Calculations on MgTaNbO6 (P21212) with HSE yield a calculated minimum direct energy gap of 5.34 eV, a bandgap calculated with spin–orbit coupling (SOC) of 5.33 eV and a calculated direct band gap with SOC of 5.33 eV.

With r2SCAN+rVV10, we obtain for Ca5Bi3O (I4/mcm) a 6s orbital population per Bi atom (occupied states) of 1.8, a normalized first moment of the occupied Bi 6s projected density of states about EF of -10.39 eV, a 6p orbital population per Bi atom (occupied states) of 4.7, a normalized first moment of the occupied Bi 6p projected density of states about EF of -1.82 eV, a 2p orbital population per O atom (occupied states) of 5.4 and a normalized first moment of the occupied O 2p projected density of states about EF of -4.01 eV.